DFT results

Measurements on SnS2 (P-3m1) find a density of 4.5 g/cm³ (288 to 298 K). r²SCAN+D3(BJ) gives stannic sulfide [#72] a density ρ of 3.470 g cm⁻³, a mean nearest-neighbour (NN) spacing of 2.417 Å, a unit-cell parameter a of 6.281 Å, a lattice constant b of 8.645 Å, a lattice constant c of 6.446 Å and an average of the 4 shortest interatomic distances from the Sn site of 2.417 Å.